First-principles data

formula, symmetry, theory, 300 K lattice thermal conductivity (LTC) along a from the Peierls–Boltzmann equation using HSE06 [W/m·K], lattice thermal conductivity κb at room temperature from HSE06 BTE calculations [W/m·K], BTE-predicted c-direction phonon thermal conductivity κph at room temperature in HSE06 [W/m·K], "phonon mean free path at 50% cumulative lattice thermal conductivity at room temperature (BTE, HSE06) [nm]", direction-averaged LTC in the isotopically pure limit at room temperature (phonon BTE at the HSE06 level) [W/m·K], 4ph share of the total scattering rate of heat-carrying phonons at room temperature (HSE06 phonon BTE) [%]
CrVO4-type InPO4, Cmcm, DFT-HSE06, 11.66, 7.42, 7.94, 42.4, 9.02, 7.0